{"compound": "cubic PtAl(111) on top of hexagonal NiSb(0001)", "method": "r2SCAN+rVV10", "interfacial work of separation [J/m2]": 3.17}
{"compound": "Ir3 Ni1", "space_group": "#139", "method": "r2SCAN + SOC", "nickel orbital moment m_orb for S ∥ c [Bohr magnetons]": -0.005, "nickel orbital moment m_orb for S ∥ a [Bohr magnetons]": -0.011}
{"compound": "Bi4 Sc2 Sr3", "space_group": "#12", "system": "valence-band holes", "method": "r2SCAN + SOC", "remark": "The undoped crystal's own electrons and holes change the coefficient by 10 μV/K or more up to 10¹⁸ per cm³ at 300 K, up to 10²⁰ at 600 K and up to 10²⁰ at 900 K, and the second set's often at heavier doping and lower temperature too. Those values hang on the gap, and on giving electrons and holes the same relaxation time. r2SCAN usually makes a gap too narrow", "Seebeck coefficient S at T = 300 K and doping concentration 1e+21 cm⁻³ [μV K⁻¹]": 33}
{"compound": "Cr1 Te6 V2", "space_group": "#12", "method": "r2SCAN + SOC", "anisotropy constant K [MJ/m³]": 0.26, "MCA energy [meV per magnetic atom]": 0.13}
{"compound": "Au2 Ni1 Pd1", "space_group": "#123", "method": "r2SCAN", "principal component of the electric field gradient at the gold site [×10²¹ V/m²]": -1.83, "quadrupole asymmetry parameter for gold": 0.62, "unsigned quadrupole coupling constant (QCC) of Au [MHz]": 24.1, "highest Au NQR frequency [MHz]": 12.8}
{"compound": "Au2 Mn1 Rh1", "space_group": "#119", "method": "r2SCAN + SOC", "manganese orbital moment m_orb for S ∥ c [Bohr magnetons]": 0.010, "manganese orbital moment m_orb for S ∥ a [Bohr magnetons]": 0.011}
{"compound": "Au1 C1 Hf1 Zr1", "space_group": "#160", "system": "197Au Mössbauer resonance", "method": "r2SCAN", "gold quadrupole splitting Δ [mm/s]": -3.51, "principal component of the electric field gradient at the gold site [×10²¹ V/m²]": -33.1, "quadrupole asymmetry parameter for gold": 0.00}
{"compound": "Al7 Au1 Ba2", "space_group": "#115", "method": "r2SCAN", "unsigned quadrupole coupling constant (QCC) of Au [MHz]": 134, "highest Au NQR frequency [MHz]": 67.0}